Simulation summary

1. K2 Mo1 O4 in #12, p-type carriers: HSE06 with spin–orbit coupling 600 K Seebeck coefficient when doped to 1e+18 carriers per cubic centimeter 738 μV/K, 600 K Seebeck coefficient when doped to 1e+19 carriers per cubic centimeter 540 μV/K, 600 K Seebeck coefficient when doped to 1e+20 carriers per cubic centimeter 343 μV/K, 600 K Seebeck coefficient when doped to 1e+21 carriers per cubic centimeter 158 μV/K